DFT results

Mo (No. 229), ordered alloy with Bi substituting for 1 of 16 Mo atoms, uncharged Mo15Bi ordered cell, symmetry Pm-3m, pulled along [100] under uniaxial stress
functional: DFT-r2SCAN
true tensile stress (at 1% tensile strain): 2.98 GPa
true tensile stress (at 2.5% tensile strain): 7.11 GPa
true tensile stress (at 5% tensile strain): 13.1 GPa
true tensile stress (at 7.5% tensile strain): 17.7 GPa
true tensile stress (at 10% tensile strain): 20.8 GPa
true tensile stress (at 12.5% tensile strain): 22.1 GPa